| formula | symmetry | functional | remark | result |
|---|---|---|---|---|
| Y2PdAg | Fm-3m, no. 225 | r2SCAN meta-GGA | - | absorptive part of the interband relative permittivity at 0.5 eV 31; absorptive part of the interband relative permittivity at 0.75 eV 19; absorptive part of the interband relative permittivity at 1 eV 14; absorptive part of the interband relative permittivity at 1.25 eV 7.9; absorptive part of the interband relative permittivity at 1.5 eV 5.0; absorptive part of the interband relative permittivity at 2 eV 7.2 |
| Sc3InO | Cmcm, no. 63 | r2SCAN meta-GGA | - | resistivity–mean free path product along the worst axis 59.5 ×10⁻¹⁶ Ω m² |
| ZnPuO4 | Pnc2, no. 30 | r2SCAN meta-GGA | - | size of the spin moment per plutonium atom with spin-orbit interaction included 1.71 Bohr magnetons; total ms (with SOC) 1.87 μB per formula unit |
| CaMn(PO4)2 | P-3, no. 147 | r2SCAN+U | - | average electron effective mass 13.00 m_e |
| TiTa3Fe8 | R3m, no. 160 | r2SCAN meta-GGA | - | D(EF) 0.88 per eV per atom |
| KLi2Cu2As2 | R-3m, no. 166 | r2SCAN meta-GGA | - | unscreened free-carrier plasma energy ħω_p 3.91 eV; minimum unscreened plasma energy over polarizations 0.09 eV; lowest-energy plasmon 1.74 eV; photon-energy span of the clear window above the plasmon 0.09 eV; solar-weighted absorptance of an optically thick sample 58 %; fraction of daylight transmitted by a 10-nm-thick film 61 % |
| Tl2HgNp3O12 | C2/m, no. 12 | r2SCAN meta-GGA | - | DOS effective mass md* of the conduction band 19 m_e; NC (300 K) 2e+21 cm⁻³; energy difference from the first conduction band to the next with the same spin 0.01 eV; energy offset to the CBM of the other spin channel 0.01 eV; DOS effective mass m*_DOS (holes) 19 m_e; hole effective density of states (Nv) at room temperature 2.1e+21 cm⁻³ |
| SrPbHf2O6 | Imm2, no. 44 | r2SCAN meta-GGA | - | E(VB) − E(VB−1) 0.50 eV |
| ZrAu9 | C2/m, no. 12 | r2SCAN meta-GGA | - | Re εr at 633 nm wavelength -6.0; ε″(633 nm) 21 |
| EuMoF6 | R-3, no. 148 | r2SCAN+U | - | R at λ = 450 nm 4 %; R at λ = 550 nm 4 %; R at λ = 633 nm 3 %; R at λ = 650 nm 3 % |
| Au3Sb | Pnma, no. 62 | HSE06 hybrid DFT | - | calculated bandgap 0.00 eV |
| Ir2AuSn4 | R-3m, no. 166 | r2SCAN meta-GGA | - | CIE L* 77; a* (CIELAB colour) -1; CIELAB b* 0.00; CIE 1976 a,b chroma 1 |
| Sr8PdIn2 | C2/m, no. 12 | r2SCAN meta-GGA | - | minimum strontium–palladium bond distance d_min 3.21 Å; minimum strontium–indium bond distance d_min 3.40 Å |
| HfAg2Zn9 | R-3m, no. 166 | r2SCAN meta-GGA | - | first-neighbor distance r(Zn–Zn) 2.49 Å; minimum silver–zinc bond distance d_min 2.86 Å; minimum hafnium–zinc bond distance d_min 2.93 Å |
| IrAsTe | P2_13, no. 198 | r2SCAN meta-GGA | - | second-order elastic constant C11 326 GPa; second-order elastic constant C12 65.0 GPa; second-order elastic constant C44 86.8 GPa |
| MoPt6Al | P4/mmm, no. 123 | r2SCAN meta-GGA | - | saturation magnetisation μ_0M_s 0.12 T; spin polarisation at the Fermi level 44 % |
| SrOsF6 | P-1 | r2SCAN meta-GGA | - | electron effective mass me* at 20° to [110] 46 m_e |
| Ca2Au2Ga | Immm | r2SCAN meta-GGA | metallic, and in good metals electrons carry most of the heat | Pugh ratio (K/G) 3.34; longitudinal elastic wave velocity (vl) 3.36 km s⁻¹; transverse sound velocity 1.56 km s⁻¹; average elastic wave velocity vm 1.75 km s⁻¹; TD 183 K; glass limit of κ_lat 0.44 W/m·K |
| CuSeO3 | P-1 | r2SCAN+U | - | Weiss constant θ -42 K |
| LaRu2Al3 | Cmcm | r2SCAN meta-GGA | - | mass per unit volume 6.29 g/cm³ |
| SrNi2 | C2/m | r2SCAN meta-GGA | - | D(EF) 0.68 per eV per atom |
| La2Ir4AlSi3 | P-4m2, no. 115 | r2SCAN meta-GGA | - | average atomic basin volume of lanthanum from Bader analysis 19.4 Å3; average atomic basin volume of iridium from Bader analysis 24.2 Å3; average atomic basin volume of aluminum from Bader analysis 6.3 Å3; average atomic basin volume of silicon from Bader analysis 12.0 Å3 |
| Cs2SnF4 | Cmcm, no. 63 | HSE06 hybrid DFT | - | calculated smallest direct gap 2.74 eV; calculated Eg^SOC 2.70 eV; calculated lowest direct bandgap including spin-orbit interaction 2.73 eV |
| Cs2RbSnSb2 | Ibam, no. 72 | r2SCAN+rVV10 | - | mean atoms-in-molecules (AIM) charge on Cs 0.69 e; mean atoms-in-molecules (AIM) charge on Rb 0.69 e; mean atoms-in-molecules (AIM) charge on Sn 0.21 e; mean atoms-in-molecules (AIM) charge on Sb -1.14 e |